Calculated properties

Hg5S2Te3 in Imm2; Stillinger-Weber (force field) (remark: without LO-TO splitting); top optical phonon: 334 cm⁻¹
Ti2Cu2InGa in P-6m2; PET-OMAD-S (machine-learned potential) (remark: without LO-TO splitting); top optical phonon: 257 cm⁻¹
ZrTiGe in I4/mmm; HSE12s (remark: without LO-TO splitting); top optical phonon: 333 cm⁻¹
In4NAs3 in #156, at 4.5 GPa; MACE-MPA-0 (machine-learned potential) (remark: without LO-TO splitting); top optical phonon: 523 cm⁻¹
BaAsH in #11; PBEsol0+SOC (remark: without LO-TO splitting); top optical phonon: 1992 cm⁻¹
YPd2Ga in #194, at 9 GPa; CHGNet 0.3.0 (machine-learned potential) (remark: without LO-TO splitting); top optical phonon: 159 cm⁻¹
L12 Pt3In in Pm-3m, +2.25% uniaxial strain along [111], other dimensions held; optB88-vdW (remark: without LO-TO splitting); top optical phonon: 167 cm⁻¹
TaWRu6 in #123; PET-OMAD-S (machine-learned potential) (remark: without LO-TO splitting); top optical phonon: 210 cm⁻¹
Ta3W2Mo in #10; PET-OMat-S (machine-learned potential) (remark: without LO-TO splitting); top optical phonon: 214 cm⁻¹
Ba3Bi2 in #164, on the lattice of Sr3Bi2; SevenNet-0 (machine-learned potential) (remark: without LO-TO splitting); top optical phonon: 82 cm⁻¹
YClBr2 in C2/m, +1.5% biaxial strain in the (001) plane; PET-MAD-S 1.6+D3(BJ) (machine-learned potential) (remark: without LO-TO splitting); top optical phonon: 260 cm⁻¹
CsClF6 in R-3; PBEsol+D3(BJ) (remark: without LO-TO splitting); top optical phonon: 586 cm⁻¹
Nb3Au in Pm-3n; GGA-PBEsol (remark: without LO-TO splitting); top optical phonon: 230 cm⁻¹
HfRu2In in P4/mmm; GGA-PBEsol (remark: without LO-TO splitting); top optical phonon: 236 cm⁻¹
PtAg4Sn in #12; HSE06 hybrid DFT (remark: without LO-TO splitting); top optical phonon: 174 cm⁻¹
stannite CZGeSe, -3.6% uniaxial strain along [100]; PET-MAD-S 1.6 (machine-learned potential) (remark: without LO-TO splitting); top optical phonon: 252 cm⁻¹